Compound	Space group	Theory	Result
CaMgRhIn3	Pmma	r2SCAN	plasma frequency 3.81 eV; Fermi velocity v_F (rms) 5.78 ×10⁵ m/s; ρ·λ 20.9 ×10⁻¹⁶ Ω m²; ω_p,min 3.12 eV; largest principal value of ω_p 4.79 eV; product of resistivity and electron mean free path along the most favourable axis 13.3 ×10⁻¹⁶ Ω m²
BaSr2Au	R3m	r2SCAN	plasma frequency 0.53 eV; Fermi velocity v_F (rms) 2.37 ×10⁵ m/s; ρ·λ 524 ×10⁻¹⁶ Ω m²; ω_p,min 0.22 eV; largest principal value of ω_p 0.63 eV; product of resistivity and electron mean free path along the most favourable axis 394 ×10⁻¹⁶ Ω m²
La3MgAl8	R3m	r2SCAN	plasma frequency 2.61 eV; Fermi velocity v_F (rms) 2.93 ×10⁵ m/s; ρ·λ 23.9 ×10⁻¹⁶ Ω m²; ω_p,min 2.53 eV; largest principal value of ω_p 2.65 eV; product of resistivity and electron mean free path along the most favourable axis 23.2 ×10⁻¹⁶ Ω m²
Sc5NS4	I4/m	r2SCAN	plasma frequency 4.15 eV; Fermi velocity v_F (rms) 4.74 ×10⁵ m/s; ρ·λ 14.8 ×10⁻¹⁶ Ω m²; ω_p,min 3.58 eV; largest principal value of ω_p 5.10 eV; product of resistivity and electron mean free path along the most favourable axis 11.6 ×10⁻¹⁶ Ω m²
Y3ScAl8	P3m1	r2SCAN	plasma frequency 3.82 eV; Fermi velocity v_F (rms) 4.43 ×10⁵ m/s; ρ·λ 16.4 ×10⁻¹⁶ Ω m²; ω_p,min 3.71 eV; largest principal value of ω_p 4.04 eV; product of resistivity and electron mean free path along the most favourable axis 16.0 ×10⁻¹⁶ Ω m²
Ba2Ga5Ge	Cmcm	r2SCAN	plasma frequency 2.42 eV; Fermi velocity v_F (rms) 4.34 ×10⁵ m/s; ρ·λ 39.8 ×10⁻¹⁶ Ω m²; ω_p,min 2.12 eV; largest principal value of ω_p 2.91 eV; product of resistivity and electron mean free path along the most favourable axis 30.6 ×10⁻¹⁶ Ω m²
Pd2Au8Sn	C2/m	r2SCAN	plasma frequency 6.11 eV; Fermi velocity v_F (rms) 8.57 ×10⁵ m/s; ρ·λ 11.7 ×10⁻¹⁶ Ω m²; ω_p,min 5.85 eV; largest principal value of ω_p 6.30 eV; product of resistivity and electron mean free path along the most favourable axis 11.2 ×10⁻¹⁶ Ω m²
Y4Mg3Bi	R-3m	r2SCAN	plasma frequency 3.16 eV; Fermi velocity v_F (rms) 3.90 ×10⁵ m/s; ρ·λ 20.9 ×10⁻¹⁶ Ω m²; ω_p,min 2.89 eV; largest principal value of ω_p 3.28 eV; product of resistivity and electron mean free path along the most favourable axis 19.4 ×10⁻¹⁶ Ω m²
Fe2RhGa	F-43m	r2SCAN	plasma frequency 5.37 eV; Fermi velocity v_F (rms) 4.20 ×10⁵ m/s; ρ·λ 9.30 ×10⁻¹⁶ Ω m²; current spin polarization 54 %
Zr3CoIr2ZnAl2	Amm2	r2SCAN	plasma frequency 2.97 eV; Fermi velocity v_F (rms) 3.12 ×10⁵ m/s; ρ·λ 19.9 ×10⁻¹⁶ Ω m²; ω_p,min 1.95 eV; largest principal value of ω_p 4.25 eV; product of resistivity and electron mean free path along the most favourable axis 11.3 ×10⁻¹⁶ Ω m²
V2Ni6Cu	P42/mnm	r2SCAN	plasma frequency 2.46 eV; Fermi velocity v_F (rms) 1.72 ×10⁵ m/s; ρ·λ 15.0 ×10⁻¹⁶ Ω m²; ω_p,min 2.35 eV; largest principal value of ω_p 2.67 eV; product of resistivity and electron mean free path along the most favourable axis 11.4 ×10⁻¹⁶ Ω m²
CaCu3S3	R-3	r2SCAN	plasma frequency 2.38 eV; Fermi velocity v_F (rms) 2.55 ×10⁵ m/s; ρ·λ 24.1 ×10⁻¹⁶ Ω m²; ω_p,min 1.47 eV; largest principal value of ω_p 2.72 eV; product of resistivity and electron mean free path along the most favourable axis 18.7 ×10⁻¹⁶ Ω m²
RbBi4S6	Cmcm	r2SCAN+rVV10	plasma frequency 2.63 eV; Fermi velocity v_F (rms) 6.61 ×10⁵ m/s; ρ·λ 51.7 ×10⁻¹⁶ Ω m²; ω_p,min 0.65 eV; largest principal value of ω_p 4.23 eV; product of resistivity and electron mean free path along the most favourable axis 20.8 ×10⁻¹⁶ Ω m²
Mn2O3F	Amm2	r2SCAN+U	plasma frequency 1.13 eV; Fermi velocity v_F (rms) 2.18 ×10⁵ m/s; ρ·λ 92.5 ×10⁻¹⁶ Ω m²; ω_p,min 0.63 eV; largest principal value of ω_p 1.53 eV; product of resistivity and electron mean free path along the most favourable axis 48.0 ×10⁻¹⁶ Ω m²
ZrPd2Ag	Pmmn	r2SCAN	plasma frequency 4.62 eV; Fermi velocity v_F (rms) 5.72 ×10⁵ m/s; ρ·λ 13.9 ×10⁻¹⁶ Ω m²; ω_p,min 3.51 eV; largest principal value of ω_p 5.12 eV; product of resistivity and electron mean free path along the most favourable axis 11.3 ×10⁻¹⁶ Ω m²
Sc2TeS	R3m	r2SCAN	plasma frequency 1.02 eV; Fermi velocity v_F (rms) 2.72 ×10⁵ m/s; ρ·λ 136 ×10⁻¹⁶ Ω m²; ω_p,min 0.74 eV; largest principal value of ω_p 1.14 eV; product of resistivity and electron mean free path along the most favourable axis 112 ×10⁻¹⁶ Ω m²
Mn4AlGe	Pmc21	r2SCAN	plasma frequency 2.24 eV; Fermi velocity v_F (rms) 1.95 ×10⁵ m/s; ρ·λ 20.8 ×10⁻¹⁶ Ω m²; ω_p,min 1.85 eV; largest principal value of ω_p 2.43 eV; product of resistivity and electron mean free path along the most favourable axis 16.5 ×10⁻¹⁶ Ω m²
CuGa2Se4	I-42m	r2SCAN	plasma frequency 2.64 eV; Fermi velocity v_F (rms) 3.33 ×10⁵ m/s; ρ·λ 24.3 ×10⁻¹⁶ Ω m²; ω_p,min 1.82 eV; largest principal value of ω_p 2.97 eV; product of resistivity and electron mean free path along the most favourable axis 20.0 ×10⁻¹⁶ Ω m²
Sc4NiGe8	Pmm2	r2SCAN	plasma frequency 4.09 eV; Fermi velocity v_F (rms) 6.46 ×10⁵ m/s; ρ·λ 20.1 ×10⁻¹⁶ Ω m²; ω_p,min 2.01 eV; largest principal value of ω_p 5.14 eV; product of resistivity and electron mean free path along the most favourable axis 13.2 ×10⁻¹⁶ Ω m²
MnFe2Ni9	P4/mmm	r2SCAN	plasma frequency 6.07 eV; Fermi velocity v_F (rms) 5.81 ×10⁵ m/s; ρ·λ 9.86 ×10⁻¹⁶ Ω m²; ω_p,min 6.03 eV; largest principal value of ω_p 6.09 eV; product of resistivity and electron mean free path along the most favourable axis 9.62 ×10⁻¹⁶ Ω m²
Y3RhO	Cmcm	r2SCAN	plasma frequency 2.32 eV; Fermi velocity v_F (rms) 2.61 ×10⁵ m/s; ρ·λ 26.6 ×10⁻¹⁶ Ω m²; ω_p,min 1.53 eV; largest principal value of ω_p 2.68 eV; product of resistivity and electron mean free path along the most favourable axis 19.5 ×10⁻¹⁶ Ω m²
LaRh2ZnSi	P4/nmm	r2SCAN	plasma frequency 3.94 eV; Fermi velocity v_F (rms) 5.55 ×10⁵ m/s; ρ·λ 18.0 ×10⁻¹⁶ Ω m²; ω_p,min 3.80 eV; largest principal value of ω_p 4.01 eV; product of resistivity and electron mean free path along the most favourable axis 16.8 ×10⁻¹⁶ Ω m²
TiTaNiAu	P4mm	r2SCAN	plasma frequency 4.30 eV; Fermi velocity v_F (rms) 4.80 ×10⁵ m/s; ρ·λ 13.0 ×10⁻¹⁶ Ω m²; ω_p,min 3.23 eV; largest principal value of ω_p 4.75 eV; product of resistivity and electron mean free path along the most favourable axis 10.7 ×10⁻¹⁶ Ω m²
Y3Mg3RhGa2	P-62m	r2SCAN	plasma frequency 3.43 eV; Fermi velocity v_F (rms) 3.76 ×10⁵ m/s; ρ·λ 16.9 ×10⁻¹⁶ Ω m²; ω_p,min 3.10 eV; largest principal value of ω_p 4.00 eV; product of resistivity and electron mean free path along the most favourable axis 12.0 ×10⁻¹⁶ Ω m²